DFT results

Task: estimate the SevenNet-0 (machine-learned potential) result for ilmenite-type zinc metasilicate.
Answer: elastic constant C44 18.20 GPa and Poisson's ratio (Hill average) 0.367

Task: estimate the PET-OMat-S (machine-learned potential) result for LaTa$_{2}$Fe$_{3}$ in P4/mmm, No. 123.
Answer: elastic constant C44 14.11 GPa, Poisson's ratio (Hill average) 0.374, longitudinal speed of sound in a polycrystal 4.189 km/s, transverse speed of sound in a polycrystal 1.879 km/s and elastic Debye temperature 249.3 K